Calculated properties

## ordered Sn0.4Ge0.6S (C2/m)
vdW-DF results
electron effective mass: 0.15 m₀

## CdSc2SnO6 (cadmium scandium tin oxide) (P-3m1)
rev-vdW-DF2 results
remark: doubtful: the gap is so narrow that the bands may be inverted
electron effective mass: 0.55 m₀

## La2YLuO6 (lanthanum yttrium lutetium oxide) (P3m1)
DFT (LDA) results
electron effective mass: 1.30 m₀

## Rb2AgInCl6 double perovskite
DFT-PBEsol results
electron effective mass: 0.26 m₀

## Ge3Si3N8 (C2), +3% shear strain between [010] and [001]
DFT (LDA) results
electron effective mass: 0.44 m₀

## B3V3N8 (Pm)
DFT-PBE results
electron effective mass: 1.02 m₀

## YAlO3 (yttrium aluminum oxide) (Imma), uniaxially strained by -2.25% along [100]
DFT-r2SCAN results
electron effective mass: 0.79 m₀

## ZrTiO4 (Cm), -0.8% uniaxial strain along [010]
GLLB-SC results
remark: doubtful
electron effective mass: 5.70 m₀

## ordered WS1.75Se0.25 (P3m1)
GFN1-xTB (tight binding) results
electron effective mass: 0.60 m₀

## ZnTlAlO4 (R3m)
DFT-PBE results
electron effective mass: 0.20 m₀

## ordered W0.5Mo0.5O3 (Cmm2), uniaxially strained by -1.5% along [001]
DFT-PBEsol results
remark: doubtful
electron effective mass: 0.42 m₀

## Hf2ZrSnS8 (hafnium zirconium tin sulfide) (P-42m), under 5 GPa
DFT-PBE results
electron effective mass: 0.26 m₀

## Cu2InScO4 (copper indium scandium oxide) (P2/m)
DFT-PBE results
electron effective mass: 0.67 m₀

## NaMn2InTe4 (sodium manganese indium telluride) (I-42m), under uniaxial strain of +4.5% in the [110] direction, other dimensions fixed
DFT-r2SCAN results
electron effective mass: 0.77 m₀

## KSrCO3F (P-6m2)
DFT-r2SCAN results
electron effective mass: 0.61 m₀

## ScInAlN3 (Cm), -3.6% biaxial strain in the (001) plane
DFT-PBEsol results
remark: doubtful
electron effective mass: 0.48 m₀